1. Ga4 In2 S3 Te3, Bi_Te (next to 3 Ga) in a sheet, 1 out of 9: DFT (PBEsol) (remark: doubtful) work function 5.3 eV